First-principles data

formula; theory; remark; result
single Al adatom at an Ni-substituted B-type step of Al(111), with every second edge atom replaced by Ni; transition-state theory on RPBE with r2SCAN+rVV10's prefactor; "the same calculation in r2SCAN+rVV10 missed its lab check on barriers; the adatom is metastable, as it's lower once it enters or rearranges the surface; probably depends on the cell's size; the clean slab's structure differs between functionals; the added element's arrangement is assumed; only a scale, as the barrier is under 3 kT"; jump rate per path over the step edge to the lower terrace at 400 °C 2.4e+11 s⁻¹
one Ir adatom at the triangular-microfaceted B step of the Re(0001) surface; transition-state theory on RPBE with r2SCAN+rVV10's prefactor; the same calculation in r2SCAN+rVV10 missed its lab check on barriers; "jump rate per path over the step edge to the lower terrace at 25 °C 64000 s⁻¹; jump rate per path over the step edge to the lower terrace at 100 °C 2.2e+06 s⁻¹; jump rate per path over the step edge to the lower terrace at 250 °C 1.2e+08 s⁻¹; jump rate per path over the step edge to the lower terrace at 400 °C 1.1e+09 s⁻¹"
one Bi adatom at the triangular-microfaceted B step of the Ag(111) surface; transition-state theory on r2SCAN+rVV10; this method missed its lab check on barriers; "jump rate per path over the step edge to the lower terrace at 25 °C 12 s⁻¹; jump rate per path over the step edge to the lower terrace at 100 °C 1900 s⁻¹; jump rate per path over the step edge to the lower terrace at 250 °C 620000 s⁻¹; jump rate per path over the step edge to the lower terrace at 400 °C 1.5e+07 s⁻¹"
one Ag adatom at the triangular-microfaceted B step of the Zr(0001) surface; transition-state theory on r2SCAN+rVV10 with PBEsol's prefactor; "this method missed its lab check on barriers; the slab's magnetism may be an artefact"; "jump rate per path over the step edge to the lower terrace at 25 °C 5.1 s⁻¹; jump rate per path over the step edge to the lower terrace at 100 °C 1000 s⁻¹; jump rate per path over the step edge to the lower terrace at 250 °C 430000 s⁻¹; jump rate per path over the step edge to the lower terrace at 400 °C 1.2e+07 s⁻¹"